Calculations on the (011) surface of centrosymmetric antipolar orthorhombic HfO$_2$ (Pbca) (long axis a, with water at a chemical potential of -1.0 eV from a free molecule's energy at 0 K, lowest termination found) with r2SCAN+rVV10 (remark: not checked against measurements) yield a H2O surface density of 8.3 H2O per nm².
With r2SCAN+rVV10, we obtain for the (100) surface of rock salt (Fm-3m) AlN (with water at a chemical potential of -1.5 eV from a free molecule's energy at 0 K, lowest termination found) (remark: not checked against measurements) a H2O surface density of 6.2 H2O per nm².